{"compound": "clean (100) surface of TiN", "system": "surface Ti atom (bonded to 5 N and H; 0.1 Å below the adsorbate-free surface's top heavy atom) beside the adsorbed product of the step SiH2(NEt2)2 → SiH2(NEt2)* + NEt2*, surface coverage 0.86 nm⁻²", "method": "PBEsol ΔSCF on r2SCAN+rVV10 geometries", "remark": "its lab check passed, but had no case like this; the program warned about the relaxation's electronic state; the product may have lower forms", "ΔBE(Ti 2p3/2) vs. the substrate peak [eV]": -0.12}